{"formula": "Al7BN8", "sg": "Cm", "case": "titanium in an interstitial position (Ti_i), an ordered alloy", "xc": "HSE06", "remark": "a lower state may be missing; the guest may have taken a host atom's site; less sure for a partly filled d or f shell; the host's gap may be too narrow; this method missed its lab check", "transition level above valence band (+4/+2) [eV]": 1.30, "transition level below conduction band (+4/+2) [eV]": 3.75, "transition level above valence band (+2/+1) [eV]": 2.90, "transition level below conduction band (+2/+1) [eV]": 2.14, "transition level above valence band (+1/0) [eV]": 3.57, "transition level below conduction band (+1/0) [eV]": 1.47}
{"formula": "monoclinic hafnium dioxide", "sg": "P21/c", "case": "magnesium–titanium complex (MgHf–TiHf), in its lowest form at each charge", "xc": "DD-r²SCAN", "remark": "not checked against measurements", "relaxation volume (charge 0) [Å³]": -5.2, "slope of the formation energy with tensile biaxial strain in the (001) plane (charge 0) [meV/%]": 153, "slope of the formation energy with tensile strain under uniaxial stress along [100] (charge 0) [meV/%]": 24}